Crystal; Space group; System; Method; Result
SbTeSe3; P21/m, monoclinic; external pressure of 6 GPa; OFR2; density of states within about 0.2 eV of the Fermi level 0.179 states/eV per atom
V2ZrHfN4; P3m1, trigonal; -; rev-vdW-DF2; "density of states within about 0.2 eV of the Fermi level 0.561 states/eV per atom; spin polarisation near the Fermi level 8.60 %; largest spin moment on one atom 0.760 μB"
PtNb; P2/m, monoclinic; -; BLYP; density of states within about 0.2 eV of the Fermi level 0.606 states/eV per atom
PtNi6Au; P4/mmm; -; MS1; "density of states within about 0.2 eV of the Fermi level 1.087 states/eV per atom; spin polarisation near the Fermi level -69.12 %; largest spin moment on one atom 0.878 μB"
Cu6CaAs2; P4/mmm, tetragonal; +1.12% [110]/[001] shear strain; SCAN+rVV10; density of states within about 0.2 eV of the Fermi level 0.306 states/eV per atom
GaRu2W; P4/mmm, tetragonal; -; r2SCAN-L; "density of states within about 0.2 eV of the Fermi level 0.630 states/eV per atom; mean Fermi velocity 4.661 10⁵ m/s"
AlAg3Pd4; I4/mmm, tetragonal; -; N12; density of states within about 0.2 eV of the Fermi level 0.233 states/eV per atom
Bi2InAu2; P63/mmc, hexagonal; external pressure of 2 GPa; BLYP; density of states within about 0.2 eV of the Fermi level 0.360 states/eV per atom